With r2SCAN+rVV10 on rescaled PBEsol geometries, we obtain for the (3 -1 1) surface of Co (Fm-3m) (unreconstructed, vicinal to (100)) (remark: not checked against measurements) a work function of 4.56 eV.

In experiments on Rh (fcc, Fm-3m), the work function is 4.8 eV (photoelectric). With r2SCAN+rVV10 on rescaled PBEsol geometries, we obtain for the (320) surface of Rh (metallic rhodium) (Fm-3m) (unreconstructed, vicinal to (110)) (remark: not checked against measurements; run without spin, though a magnetic state lies lower) a work function of 4.61 eV.

With PBEsol, we obtain for the (597) surface of NiSi2 (nickel disilicide) (fluorite structure, unreconstructed, terrace ending in a whole Si-Ni-Si layer, vicinal to (111), third lowest-energy edge termination in PBEsol at midway chemical potentials, whose least coordinated atom is Ni with 4 neighbours, with 1 fewer Si atom per period than the crystal and its terraces would have) (remark: not checked against measurements) a work function of 4.59 eV.

Calculations on brittle cleavage along a (001) sheet of Al solutes occupying Mo lattice sites in MoSi2 (molybdenum disilicide) (I4/mmm) (C11b structure, 2.44 Al per nm² or 1 per 4 primitive cells of the plane, neutral cell, cut between atomic planes 1.33 Å apart, with Si outermost on both sides, with Al on the relaxed surface after cleaving) with r²SCAN yield a work function (of the face with Al) of 4.56 eV.